Calculated properties

Sn$_{2}$Cr$_{3}$Se$_{8}$ (#12)
functional: MACE-MPA-0 (machine-learned potential)
G$_{VRH}$: 17.74 GPa
VRH-averaged elastic modulus E: 43.16 GPa
Poisson's ratio ν$_{H}$ in the Hill approximation: 0.217
longitudinal wave velocity of the polycrystalline aggregate: 3.013 km/s
speed of sound (shear waves, polycrystal): 1.812 km/s
Θ$_{D}$ (elastic): 206.2 K

Ti$_{2}$GaC MAX phase (#194)
functional: r2SCAN meta-GGA
lattice parameter a: 3.071 Å
c: 13.36 Å
ρ: 5.401 g/cm^3
mean distance to the closest neighbouring atom: 2.288 Å
d$_{min}$(C–first shell): 2.110 Å
longest C–X distance (X = first-shell neighbor): 2.110 Å
lab value: a = 3.07, c = 13.52 Å (MAX phase)